DFT results

tetragonal GeSn2Zn3O6 [P4mm, no. 99] / DD-r²SCANH / theoretical E_gap: 2.6 eV
rhombohedral chromium vanadium niobium nitride CrV2NbN4 [R3m, no. 160] / r2SCAN / density of electronic states g(E) within roughly 0.2 eV on either side of the Fermi level: 0.624 states/eV per atom / spin polarisation in the vicinity of the Fermi level: 46.47 % / largest on-site spin moment: 2.733 μB